At the r2SCAN ΔSCF on r2SCAN+rVV10 geometries level, a Ti atom (bonded to 4 I, and to 2 Ru and 2 Al of the surface) of intact adsorbed TiI4 on bare RuAl(110) surface (surface coverage 1.00 nm⁻²) (remark: not checked against measurements; partly dissociated, with a bond stretched by over 18%; at best metastable, as a reacted form is lower; less sure for a transition metal in a compound) shows a core-level Ti 2p3/2 binding-energy shift (relative to Ti bonded to 4 I in gaseous titanium tetraiodide, after adding the adsorbate-free surface's work function) of -4.02 eV, an initial-state part of the Ti 2p3/2 shift (relative to Ti bonded to 4 I in gaseous titanium tetraiodide, after adding the adsorbate-free surface's work function) of -1.33 eV and a final-state (screening) part of the Ti 2p3/2 shift (relative to Ti bonded to 4 I in gaseous titanium tetraiodide, after adding the adsorbate-free surface's work function) of -2.69 eV. At the LAK with a full core hole on r2SCAN geometries level, an O atom (of a hydroxyl; neighbours In at 2.16 Å (which has 6 O), In at 2.17 Å (6 O), In at 2.38 Å (5 O); H at 1.003 Å; 1.0 Å from the defect) at interstitial H (charge +1; as a hydroxyl; nearest metals Zn at 2.4 Å, In at 2.7 Å, In at 2.9 Å, In at 2.9 Å and In at 2.9 Å) in amorphous InGaZnO_x (In/Ga/Zn molar ratio 5/1/3) (spectrum broadened by 1 eV, photon energies calibrated using the experimental ZnO peak) (remark: not checked against measurements; a learned potential made the glass; includes a lasting rearrangement of the glass) shows an O K-edge absorption cross section at the 1st of 3 peaks of 0.65 Mb, a maximum cross-section σ_max of O K-edge absorption peak 2 of 3 of 1.22 Mb and a photoabsorption cross-section σ at the 3rd of 3 O K-edge peaks of 0.46 Mb.